Computed values

compound & system & functional & remark & result \\
\hline
Ru(0001), with a quarter layer of O in hcp hollows (2×2) & surface Ru atom (bonded to 9 Ru, and to S of the adsorbate; 1.2 Å below the adsorbate-free surface's top heavy atom) beside intact adsorbed MeSH, coverage 0.99 per nm² & RPBE ΔSCF on r²SCAN+rVV10 geometries & its lab check passed, but had no case like this & Ru 3d5/2 core-level binding energy relative to E_F (calibrated against one experimental peak) 279.68 eV; Ru 3d5/2 core-level shift with respect to the substrate line -0.31 eV \\
pair of Ru(0001) electrodes separated by amorphous HfO2 & O atom (bonded to 2 Hf at 1.96 to 2.03 Å with an angle of 112°; 4.9 Å into the amorphous HfO2 from the electrode's outer plane) in a stack & r2SCAN & one small model of the interface; the stack has a lower, rebuilt form & O Bader charge (ground state) -1.27 e; electron gain Δn at the core-hole site (bands within ~1 eV of E_F) 0.00 \\
perovskite SrTiO3:Hf (1 Hf_Ti per 4 f.u.) & epitaxial (001) film, +2% in-plane biaxial strain, P1 symmetry & r²SCAN+rVV10 & not checked against measurements; for one orientation of the dopants & Δr_max(O) from the ideal site 0.28 Å \\
gas-phase reaction TiCpH3 → TiCpH2 + H & - & ωB97M-V//PBE0-D3(BJ) & not checked against measurements & enthalpy of bond dissociation at 298 K 227.2 kJ mol⁻¹; Δ_rG (298 K, 1 bar) 186 kJ mol⁻¹; Δ_rG (500 K, 1 bar) 156 kJ mol⁻¹; Δ_rG (700 K, 1 bar) 127 kJ mol⁻¹ \\
AlMe2(OiPr) adsorbed on amorphous SiO2 with 4.1 OH per nm² & coverage 0.69 per nm², intact & r²SCAN+rVV10 & one small patch, and a learned potential made the glass; the surface is metastable, as it has a lower form; at best metastable, as a reacted form is lower in r2SCAN+rVV10 & shortest Al-O bond length between adsorbate and surface 1.82 Å; shortest O-Si bond length between adsorbate and surface 1.73 Å; largest Δd(Al-O) on adsorption 0.189 Å; largest Δd(C-O) on adsorption 0.061 Å \\
substitutional B on a threefold-coordinated C site with three Si neighbors near the 4H-SiC/SiO2 interface (polar faces) & 0.9 Å inside 4H-SiC from interface 2, SiO2/4H-SiC on the (000-1) C face & HSE06 & one site in one model & M_tot (spin) for charge state 0 0.00 Bohr magnetons; shortest bond distance from the B atom, to a neighbouring Si, charge state 0 1.92 Å; intrinsic atomic orbital charge, B atom, q = 0 -0.55 e \\
CH3NH on the Al/Ir-terminated (110) surface of IrAl & - & r²SCAN+rVV10//rev-vdW-DF2 & the same calculation in rev-vdW-DF2 missed its lab check & formation energy relative to CH4(g), NH3(g) and H2(g) 0.42 eV \\
sphalerite-type AlN with In occupying 25% of the cation sublattice & fully relaxed, single Al36In12N48 SQS & r²SCAN+rVV10 & not checked against measurements & lattice constant a 4.514 Å \\